## tetragonal Mg30CrVO32 in No. 123
r²SCAN+U results
effective density of valence states at 300 K: 5.9e+20 per cm³
distance to the next valence band of its spin: 1.74 eV
distance to the valence top of the other spin: 0.92 eV

## CoNi7Cu4 in P-3m1
r2SCAN results
log moment slope with log volume: 1.22
hydrostatic bulk modulus: 198 GPa

## hexagonal YbRh6As4 in No. 187
r2SCAN results
remark: metallic, and in good metals electrons carry most of the heat
bulk over shear modulus: 3.05
longitudinal sound speed: 5.07 km/s
transverse sound speed: 2.42 km/s
mean sound speed: 2.72 km/s
Debye temperature: 325 K
minimum lattice thermal conductivity: 0.89 W/(m K)

## orthorhombic Fr2TlF3 in No. 63
HSE06 results
computed least direct gap: 3.65 eV
computed band gap with spin-orbit coupling: 3.41 eV
computed least direct gap with spin-orbit coupling: 3.49 eV